First-principles data

| Formula | Space group | System | Functional | Result |
|---|---|---|---|---|
| 3C-SiC | F-43m | - | GFN1-xTB (tight binding) | highest phonon frequency at q = 0 for the cell used in the calculation 712.9 cm^-1; ΔE$_{mix}$ vs. Fd$\bar{3}$m C and Fd$\bar{3}$m Si 27.55 meV atom⁻¹ |
| Sc$_2$AlN$_3$ | - | (10-10) film, film thickness ~8 Å, {211}-oriented with respect to the parent cubic axes, Y in place of the outermost Sc | HSE06 | calculated bandgap energy 1.12 eV |